PBE predicts that Au2Ag3Eu (Cmmm) (remark: doubtful: it includes the strain energy of another functional's geometry) has a ΔH_mix relative to EuAu5 (P6/mmm) and EuAg5 (P6/mmm) of -18.00 meV per atom.